DFT results

Formula & Case & Method & Remark & Atoms-in-molecules (AIM) charge on Co in the ground state [e] & net Bader charge of the core-ionized cobalt atom, core-hole charge included [e] & Ground-state spin moment on the cobalt atom [μ_B] & Local spin magnetic moment on Co in the core-hole state [μ_B] \\
\hline
Co(0001) (clean surface) & surface Co atom (bonded to 9 Co, and to C and Al of the adsorbate; 0.1 Å above the adsorbate-free surface's top heavy atom) beside the adsorbed product of the step AlMe* → Al* + Me* (earlier: AlMe3 monomer dissociates at its bond to Me, then the fragment gives Me to the face), coverage 1.19 per nm² & r2SCAN on r2SCAN+rVV10 geometries & the product may have lower forms & 0.11 & 0.00 & 1.86 & 0.46 \\